Calculated properties

Q: What does rev-vdW-DF2//r²SCAN+rVV10 give for the reaction O-H* + MoCl5 → O-MoCl4* + HCl at a full inhibitor layer of bis(dimethylamino)dimethylsilane (bound by SiMe2(NMe2)2 + H* → SiC4H12N* + C2H7N; 2.1 per nm²), less one molecule per cell, on amorphous SiO2 with 4.1 OH per nm² (1.45 nm² cell) (remark: not checked against measurements; one patch of a glass that a learned potential made; the reference layer relaxed to a lower form; the slab has a lower form)?
A: The transition-state energy (relative to the separated reactants) is 0.23 eV, the activation barrier (from the adsorbed state) is 0.91 eV, the shift of the transition-state energy by the inhibitor (inhibited less uninhibited surface, each at its best site) is 0.54 eV, the reaction energy (from the separated reactants to the adsorbed products) is -0.27 eV and the reaction energy (from the separated reactants to the separated products) is 0.03 eV.

Q: What does r²SCAN+rVV10 give for fluorinated α-Al₂O₃(0001) (15.3 bridging F/nm²) with adsorbed HfCl₄ (coverage 0.73 per nm², intact)?
A: The shortest nonbonded distance from adsorbate Hf to surface F is 3.93 Å and the largest change in Hf-Cl bond length on adsorption is 0.002 Å.